Task: estimate the GGA-PBE result for Li2MgI4 (P-42m) (remark: doubtful).
Answer: directionally averaged hole effective mass (harmonic mean) 1.039 m0

Task: estimate the GGA-PBE result for ordered BaHf0.5Ti0.5O3 (No. 123) (pressurized to 8 GPa) (remark: doubtful).
Answer: directionally averaged hole effective mass (harmonic mean) 1.227 m0

Q: What does GGA-PBEsol give for Ag3PS4 (No. 31)?
A: The directionally averaged hole effective mass (harmonic mean) is 0.772 m0.

Q: What does PBEsol+D3 give for AuAlS2 (No. 194)?
A: The directionally averaged hole effective mass (harmonic mean) is 0.631 m0, the modulus of rigidity (Hill average) is 20.49 GPa, the modulus of elasticity (Hill average) is 57.18 GPa, the second-order elastic constant C11 is 122.7 GPa and the second-order elastic constant C12 is 41.43 GPa.

Task: estimate the r²SCAN result for Mg2Cd2ZnHgTe6 (C2) (+1% biaxial strain in the (100) plane).
Answer: directionally averaged hole effective mass (harmonic mean) 0.257 m0, total energy per atom referenced to zero strain 0.870 meV/atom and direction-averaged in-plane stress σip (positive for tension) 0.412 GPa

Q: What does GGA-PBE give for Ca2TiPtO6 (No. 12)?
A: The directionally averaged hole effective mass (harmonic mean) is 2.877 m0.

Task: estimate the LDA result for Si2GeO6 (No. 5) (remark: doubtful).
Answer: directionally averaged hole effective mass (harmonic mean) 3.403 m0

Q: What does vdW-DF-cx give for SnZr5N8 (No. 216) (remark: doubtful)?
A: The directionally averaged hole effective mass (harmonic mean) is 0.642 m0.

Q: What does revPBE give for Sr2Ta2O7 (No. 227)?
A: The directionally averaged hole effective mass (harmonic mean) is 1.359 m0.

Q: What does GGA-PBE give for BaSb2O6 (P-31m) (remark: doubtful)?
A: The directionally averaged hole effective mass (harmonic mean) is 2.634 m0.

Q: What does GGA-PBEsol give for ordered Li2Si0.5Ge0.5O3 (No. 8) (-1.2% [001] uniaxial strain)?
A: The directionally averaged hole effective mass (harmonic mean) is 2.404 m0, the total energy per atom referenced to zero strain is 0.575 meV/atom and the axial stress under uniaxial loading (tensile positive) is -1.249 GPa.

Task: estimate the GGA-PBE result for ordered Sr0.5Ca0.5S0.5Te0.5 (No. 160).
Answer: directionally averaged hole effective mass (harmonic mean) 0.422 m0

Task: estimate the r²SCAN+D3(BJ) result for β-cristobalite SiO2 (No. 227) (remark: doubtful).
Answer: directionally averaged hole effective mass (harmonic mean) 1.545 m0

Q: What does LDA give for CdSn3Mg2O6 (No. 99)?
A: The directionally averaged hole effective mass (harmonic mean) is 1.227 m0.

Task: estimate the GGA-PBE result for BeZnS2 (No. 166) (remark: doubtful: the gap is so narrow that the bands may be inverted).
Answer: directionally averaged hole effective mass (harmonic mean) 0.469 m0

Task: estimate the rev-vdW-DF2 result for AsCl3 (No. 19).
Answer: directionally averaged hole effective mass (harmonic mean) 3.245 m0